DFT results

LDA run on LiInTe2 (P-3m1) (remark: without LO-TO splitting) finished: highest-frequency Γ mode without LO–TO splitting = 258 cm^-1
r2SCAN run on YAuGe (P63mc) (remark: without LO-TO splitting) finished: highest-frequency Γ mode without LO–TO splitting = 199 cm^-1
r2SCAN run on Na₃TeO₃F₃ (R3), pressurized to 12 GPa (remark: without LO-TO splitting) finished: highest-frequency Γ mode without LO–TO splitting = 855 cm^-1
r2SCAN run on CuAgBa₂Te₂F₂ (P4̄m2) (remark: without LO-TO splitting) finished: highest-frequency Γ mode without LO–TO splitting = 245 cm^-1
MACE-MPA-0 (machine-learned potential) run on La-Lu-In compound LaLu₂In (P4/mmm) (remark: without LO-TO splitting) finished: highest-frequency Γ mode without LO–TO splitting = 103 cm^-1
r2SCAN run on Hf-Au-Cd compound HfAuCd₂ (F4̄3m) (remark: without LO-TO splitting) finished: highest-frequency Γ mode without LO–TO splitting = 140 cm^-1
SevenNet-l3i5 (machine-learned potential) run on CaRuPb2O6 (R-3) (remark: without LO-TO splitting) finished: highest-frequency Γ mode without LO–TO splitting = 623 cm^-1
r2SCAN run on Pb₆Se₃TeS₂ (C2/m) (remark: without LO-TO splitting) finished: highest-frequency Γ mode without LO–TO splitting = 187 cm^-1